Simulation summary

crystal  case  theory  remark  ΔE_seg for the most stable segregation site, bulk Cu substitutional reference (negative = attractive) [eV]
Co impurity at the Σ5 (210)[001] symmetric tilt grain boundary in face-centered cubic Cu  one impurity atom per 0.86 nm²  DFT (r2SCAN)  this method missed its lab check  -0.01